DFT results

monoclinic YMg3Ir (P21/m) by DFT (r2SCAN) -> states at the Fermi level per eV per atom of its element (Y 4d) 0.85, states at the Fermi level per eV per atom of its element (Ir 5d) 0.37
monoclinic Na3RhF6 (P21/c) by hybrid DFT (HSE06) -> theoretical band gap 4.68 eV
monoclinic Rb2TlLaBr6 (P21/c) by r²SCAN+rVV10 -> electrons per atom (filled shells, La 4f) 0.2, band centre from the valence band top (filled shells, La 4f) -1.07 eV, electrons per atom (filled shells, Br 4p) 5.5, band centre from the valence band top (filled shells, Br 4p) -1.39 eV
monoclinic UGeI6 (C2/m) by r²SCAN+rVV10 -> electron effective mass 12.00 electron masses